With DFT-HSE06, we obtain for a near-interface H_i at the Al0.25Ga0.75N(0001)/Al2O3 interface (Ga-face (0001) Al0.25Ga0.75N against a-Al2O3, interface 1, 1.2 Å into the amorphous side, neighbours 1 O (charge +1) or 1 Al (charge -1)) (remark: one site in one model; its depth differs with its charge; this method missed its lab check) a transition level above valence band of Al0.25Ga0.75N (+1/-1) of 3.37 eV, a transition level below conduction band of Al0.25Ga0.75N (+1/-1) of 0.34 eV, a transition level above valence band of amorphous Al2O3 (+1/-1) of 3.69 eV and a transition level below conduction band of amorphous Al2O3 (+1/-1) of 1.75 eV.
With DFT-r2SCAN, we obtain for interstitial H near the interface of Si3N4 on the polar faces of Al0.25Ga0.75N (3.6 Å into the Al0.25Ga0.75N from interface 1, the metal face, (0001), of Al0.25Ga0.75N against Si3N4, bonded to 1 N at charge +1, bonded to 1 Al + 2 Ga at charge -1) (remark: one site in one model; a metastable level in HSE06; the H stays a proton, with its electrons on the stack's own atoms; the same calculation in HSE06 missed its lab check) a transition level above valence band of Al0.25Ga0.75N (+1/0) of 2.77 eV.
Calculations on a Ga dangling bond (backed by three N) with added H near the interface of SiO2 on the polar faces of Al0.25Ga0.75N (interface 1: metal-face Al0.25Ga0.75N(0001)/SiO2, 0.5 Å into Al0.25Ga0.75N) with DFT-HSE06 (remark: one site in one model; a metastable level; a lower structure may be missing; a nearby site is lower; a lower state of another sort isn't counted; this method missed its lab check) yield a transition level above valence band of Al0.25Ga0.75N (+1/0) of 0.88 eV.